Simulation summary

According to r²SCAN+rVV10, SSb$_2$Se$_2$ in R-3m has a volume of 26.2 Å³ per atom.
According to DFT-r2SCAN, ordered Na$_{0.5}$Li$_{0.5}$Br in Pmn2$_1$ (remark: without LO-TO splitting) has a maximum zone-center phonon frequency (no LO-TO splitting) of 309 cm^-1.